According to r2SCAN+rVV10, wurtzite AlN with In on 8.33% of the cation sites, with the dopants confined to every second basal plane (stress-free, Al44In4N48 cell) has a volume/cation of 21.48 Å³, a c-to-a ratio of 1.606 and an internal parameter u averaged over the cell of 0.3810.
According to RPBE on r2SCAN+rVV10 geometries, Ti adatom on a free-standing 1T-PtSe2 monolayer with a nearest-neighbour Se divacancy across the layer, one vacancy in the top and one in the bottom face (remark: not checked against measurements; may not be converged; a trap on the path costs more to leave) has a penetration barrier through the sheet from the landing site of 0.29 eV.
At the HSE06 on r2SCAN+rVV10 geometries level, a 4-layer stack of H-MoTe2 in AbA BcB CbC BcB stacking (stacking sequence read from the bottom up, capital letters denote anions) (remark: not checked against measurements) shows a wavefunction weight on layer 1 from the bottom at the conduction band edge E_c of 14 %, a wavefunction weight on layer 2 from the bottom at the conduction band edge E_c of 33 %, a wavefunction weight on layer 3 from the bottom at the conduction band edge E_c of 38 % and a wavefunction weight on layer 4 from the bottom at the conduction band edge E_c of 15 %.
At the HSE06 (partly with r2SCAN force constants) + T-matrix and Boltzmann transport level, N_Si in diamond cubic Si (No. 227) (q = +1, defect density 1×10²⁰ cm⁻³, RTA at 300 K, without phonon-carrier scattering) (remark: the same calculation in r2SCAN missed its lab check on dopants that give free carriers) shows a phonon frequency f_50 at 50% of the accumulated κ_ph of 1.9 THz and a cutoff phonon mean free path for 50% accumulation of κ_lat of 1300 nm.
According to optB88-vdW//rev-vdW-DF2, P adatom on the Si-terminated (111) surface of CoSi2 (remark: the same calculation in rev-vdW-DF2 missed its lab check) has a formation energy w.r.t. PH3(g) + H2(g) of -0.59 eV.
According to RPBE, an isolated Ru adatom on one Cu layer pseudomorphic with Rh(111) (remark: not checked against measurements; the adatom is metastable, as it's lower once it enters or rearranges the surface; it may sink or react before it hops; it's partly embedded in the top layer; functionals disagree on its spin; the added element's arrangement is assumed) has an adatom migration barrier for hopping in the most favourable direction of 0.114 eV and an exchange diffusion barrier with a surface atom of 0.029 eV.
At the r2SCAN with spin–orbit coupling + Boltzmann transport with a constant relaxation time level, BiAg2O3 (No. 52) (r2SCAN-relaxed structure, a < b < c) (remark: the same calculation in r2SCAN missed its lab check on Hall coefficients for a constant mean free path; its Fermi surface is small, so slight doping could change this greatly; so anisotropic that a polycrystal's value can lie far from the mean) shows a weak-field ordinary Hall coefficient at 295 K with the magnetic field along the a axis of -383 ×10⁻¹⁰ m³/C, a weak-field ordinary Hall coefficient at 295 K with the magnetic field along the b axis of -234 ×10⁻¹⁰ m³/C, a normal Hall coefficient at 295 K in a weak magnetic field parallel to c (negative for n-type conduction) of 196 ×10⁻¹⁰ m³/C and an ordinary Hall coefficient R_0 in the weak-field limit at 295 K, averaged over directions (negative for electron-like carriers) of -141 ×10⁻¹⁰ m³/C.
According to HISS, interstitial H near the SiO2/Si0.75Ge0.25(110) interface, with Si0.75Ge0.25 strained to match Si (0.1 Å into the Si0.75Ge0.25 from interface 2, bonded to 1 O at charge +1, bonded to 1 Si at charge -1) (remark: one site in one model; its depth differs with its charge; the same calculation in HSE06 missed its lab check) has a Fermi level position above the Si0.75Ge0.25 VBM where the stable charge state changes between +1 and -1 of 0.78 eV.